DFT results

r2SCAN+rVV10 predicts that a bilayer of α-In2Se3-type Al2Se3 (fourfold side down) with its upper layer shifted 1/6 of the cell's long diagonal from AbBcA AbBcA stacking (sites lettered from the bottom, anions in capitals, AbBcA BcCaB is at 1/3) (remark: not checked against measurements; rough, as the gap is nearly or fully closed) has an energy relative to AbBcA BcCaB stacking of 40.53 meV per unit cell, a vertical distance between the nearest atomic planes of adjacent layers of 3.654 Å and a Δφ (electrostatic potential in vacuum, above minus below) of -3807.1 mV.